1. amorphous HfO2 surface with an OH density of 6.7 nm⁻², reaction [C6H13S]* + Hf(NMe2)4 → NMe2* + [C6H13S]Hf(NMe2)3 (Hf(NMe2)4 = tetrakis(dimethylamido)hafnium) at a full inhibitor layer of hexanethiol (bound by HexSH + OH* → C6H13S* + H2O; 4.2 per nm²), less one molecule per cell,, simulation cell cross-section 1.19 nm²: optB88-vdW//r2SCAN+rVV10 (remark: not checked against measurements; from a constrained structure, not a true saddle; one patch of a glass that a learned potential made; the constraint may raise the top) E_TS − E(separated reactants) 0.20 eV, activation energy E_a referenced to the adsorbed state 1.30 eV
2. clean Ru(0001), reaction [C2H5O]* + Ru(dmbd)(CO)3 → [C2H5O]Ru(dmbd)(CO)2* + CO (Ru(dmbd)(CO)3 = tricarbonyl(2,3-dimethylbutadiene)ruthenium) at a full inhibitor layer of ethanol (bound by EtOH → C2H5O* + ½ H2; 5.7 per nm²), simulation cell cross-section 1.57 nm²: r2SCAN+rVV10 (remark: not checked against measurements; a spectator ligand has slipped on or left its metal; an unconfirmed saddle) E_TS − E(separated reactants) 1.42 eV, activation energy E_a referenced to the adsorbed state 1.91 eV
3. bare Mo(110), reaction MoCl5 → MoCl4* + Cl* at a full inhibitor layer of phenol (bound by phenol → C6H5O* + ½ H2; 2.6 per nm²), 1.54 nm² cell: rev-vdW-DF2//r2SCAN+rVV10 (remark: not checked against measurements) E_TS − E(separated reactants) -0.57 eV, energy of the adsorbed products relative to the separated reactants -0.64 eV
4. amorphous SiO2 surface with an OH density of 4.1 nm⁻², reaction O-H* + MoOCl4 → O-MoOCl3* + HCl at a full inhibitor layer of bis(dimethylamino)dimethylsilane (bound by SiMe2(NMe2)2 + H* → SiC4H12N* + C2H7N; 2.1 per nm²), simulation cell cross-section 1.45 nm²: rev-vdW-DF2//r2SCAN+rVV10 (remark: not checked against measurements; one patch of a glass that a learned potential made; the slab has a lower form) E_TS − E(separated reactants) 0.56 eV, ΔE_TS, inhibited minus uninhibited surface, each at its best site 0.84 eV, energy of the adsorbed products relative to the separated reactants 0.41 eV, reaction energy from the separated reactants to the separated products 0.21 eV
5. TiN (100), bare, reaction HfCl4 → HfCl3* + Cl* at a full inhibitor layer of acetylacetone (enol) (bound by Hacac → C5H7O2* + ½ H2; 3.4 per nm²), less one molecule per cell,, simulation cell cross-section 1.78 nm²: rev-vdW-DF2//r2SCAN+rVV10 (remark: not checked against measurements; the top may be a constrained point on the way into the layer) E_TS − E(separated reactants) -0.64 eV, ΔE_TS, inhibited minus uninhibited surface, each at its best site 1.03 eV
6. bare TiSi2(001) in the C54 phase, reaction HfCl4 → HfCl3* + Cl* at a full inhibitor layer of pyridine (bound by pyridine → C5H4N* + H*; 3.8 per nm²), less one molecule per cell,, simulation cell cross-section 1.57 nm²: r2SCAN+rVV10 (remark: not checked against measurements; a higher saddle may lie on the way; the slab has a lower form) E_TS − E(separated reactants) -0.41 eV, activation energy E_a referenced to the adsorbed state 0.66 eV, ΔE_TS, inhibited minus uninhibited surface, each at its best site 2.99 eV
7. a-Si3N4 slab terminated by NH2 (4.3 nm⁻²) and NH (4.3 nm⁻²), reaction [C4H7O2]* + MoO2Cl2 → Cl* + [C4H7O2]MoO2Cl at a full inhibitor layer of butanoic acid (bound by nPrCOOH + NH2* → C4H7O2* + NH3; 4.3 per nm²), simulation cell cross-section 1.16 nm²: r2SCAN+rVV10 (remark: not checked against measurements; a higher saddle may lie on the way; from a constrained structure, not a true saddle; its edge-sharing tetrahedra may be unusually reactive; one patch of a glass that a learned potential made; other bonds change too; the slab has a lower form; the true top may be higher) E_TS − E(separated reactants) 2.37 eV, activation energy E_a referenced to the adsorbed state 3.34 eV
8. amorphous Al2O3 surface with an OH density of 7.2 nm⁻², reaction O-[C3H9Si]* + GaMe3 → O-GaMe2* + [C3H9Si]Me (GaMe3 = trimethylgallium) at a full inhibitor layer of (dimethylamino)trimethylsilane (bound by SiMe3(NMe2) + H* → SiC3H9* + C2H7N; 2.7 per nm²), simulation cell cross-section 1.11 nm²: rev-vdW-DF2//r2SCAN+rVV10 (remark: not checked against measurements; one patch of a glass that a learned potential made; the slab has a lower form) E_TS − E(separated reactants) 1.42 eV, activation energy E_a referenced to the adsorbed state 1.96 eV, energy of the adsorbed products relative to the separated reactants -0.07 eV, reaction energy from the separated reactants to the separated products 0.41 eV
9. clean Cu(111), reaction Hf(NMe2)4 → C8H23HfN4* + H* (by C-H scission; Hf(NMe2)4 = tetrakis(dimethylamido)hafnium) at a full inhibitor layer of 1,2,4-triazole (bound by triazole → C2H2N3* + ½ H2; 5.4 per nm²), less one molecule per cell,, simulation cell cross-section 1.48 nm²: rev-vdW-DF2//r2SCAN+rVV10 (remark: not checked against measurements; the inhibitors move aside, over an unknown barrier) E_TS − E(separated reactants) -0.71 eV, activation energy E_a referenced to the adsorbed state 0.53 eV, energy of the adsorbed products relative to the separated reactants -1.63 eV
10. organosilicate glass (SiCOH) with CH2 as a quarter of its bridges (modelled as Si32C16O48H32), reaction Si-C + H2O → Si-OH + H-C of one molecule with one Si-C bond, at one 1.86 Å bond picked as typical, with the attacked Si bonded to 3 O and 1 C, and the leaving C to 2 H and 2 Si at angles of 106°, 109° and 117° to the bond: r2SCAN+rVV10 (remark: barely checked against measurements; the glass is a bond-switching model; probably about 0.2 eV too low, to judge by coupled cluster on molecules) reaction barrier measured from the free molecule and the empty glass 1.87 eV, activation barrier ΔE‡ referenced to the molecule's most stable precursor state at the bond 2.32 eV
11. hydroxylated monoclinic ZrO2(-111) facet bearing 4.5 bridging OH groups per square nanometer, reaction [C4H8O]H* + Ru(EtCp)2 → [C4H8O]Ru(EtCp)* + EtCpH (Ru(EtCp)2 = bis(ethylcyclopentadienyl)ruthenium) at a full inhibitor layer of butanal (bound by butanal + H* → C4H9O*; 3.0 per nm²), less one molecule per cell,, simulation cell cross-section 1.33 nm²: HSE06-D3(BJ)//r2SCAN+rVV10 (remark: not checked against measurements; an unconfirmed saddle) E_TS − E(separated reactants) 1.87 eV, activation energy E_a referenced to the adsorbed state 3.18 eV
12. clean W(110), reaction [C3H8N]* + HfCl4 → Cl* + [C3H8N]HfCl3* at a full inhibitor layer of trimethylamine (bound by NMe3 → C3H8N* + ½ H2; 3.4 per nm²), simulation cell cross-section 1.48 nm²: rev-vdW-DF2//r2SCAN+rVV10 (remark: not checked against measurements; includes a rearrangement of the surface; the top may be a constrained point on the way into the layer) E_TS − E(separated reactants) 0.23 eV, activation energy E_a referenced to the adsorbed state 0.65 eV
13. organosilicate glass (SiCOH) in porous form (methyl:Si = 2:3, cell formula Si27C18O45H54), reaction Si-O + H2O → Si-OH + H-O of one molecule with one Si-O bond, attack on Si bonded to 3 O and 1 C, cleaving one typical 1.63 Å bond to O that bridges 2 Si at 133°: PBE0-D3(BJ) on r2SCAN+rVV10 geometries (remark: barely checked against measurements; the glass is a bond-switching model; probably about 0.2 eV too low, to judge by coupled cluster on molecules) reaction barrier measured from the free molecule and the empty glass 1.53 eV, activation barrier ΔE‡ referenced to the molecule's most stable precursor state at the bond 1.83 eV
14. clean Pt(111), reaction Ru(tmm)(CO)3 → Ru(tmm)(CO)2* + CO* (Ru(tmm)(CO)3 = tricarbonyl(trimethylenemethane)ruthenium) at a full inhibitor layer of acetylacetone (enol) (bound by Hacac → C5H7O2* + ½ H2; 2.4 per nm²), simulation cell cross-section 1.67 nm²: optB88-vdW//r2SCAN+rVV10 (remark: not checked against measurements; a higher saddle may lie on the way; from a constrained structure, not a true saddle) E_TS − E(separated reactants) 2.16 eV, activation energy E_a referenced to the adsorbed state 2.95 eV, ΔE_TS, inhibited minus uninhibited surface, each at its best site 5.19 eV
15. Cu2O(100) with 5.6 bridging OH per nm² (a model of copper's native oxide), reaction Hf(NMe2)4 → Hf(NMe2)3* + NMe2* (Hf(NMe2)4 = tetrakis(dimethylamido)hafnium) at a full inhibitor layer of bis(dimethylamino)dimethylsilane (bound by SiMe2(NMe2)2 + H* → SiC4H12N* + C2H7N; 1.4 per nm²), 1.43 nm² cell: HSE06-D3(BJ)//r2SCAN+rVV10 (remark: not checked against measurements; from a constrained structure, not a true saddle) E_TS − E(separated reactants) 2.13 eV, activation energy E_a referenced to the adsorbed state 3.14 eV